Computed values

crystal; symmetry; functional; result
DyPt₂Si₂; P4/nmm; r²SCAN; cell volume per atom 17.1 Å³/atom
Ba4Se2BrCl; P2/m; r2SCAN+rVV10; ΔEf -2.23 eV atom⁻¹
V₅Mo; C2/m; r²SCAN; "number of 3d electrons per vanadium atom in filled states 3.9; EF-referenced center of mass of the occupied V 3d partial DOS -1.53 eV; number of 4d electrons per molybdenum atom in filled states 5.5; EF-referenced center of mass of the occupied Mo 4d partial DOS -2.27 eV"
MgTi₂Ir₂; P4/mbm; r²SCAN; "Ti quadrupolar coupling constant CQ (absolute value) 26.1 MHz; highest Ti NQR frequency 5.51 MHz"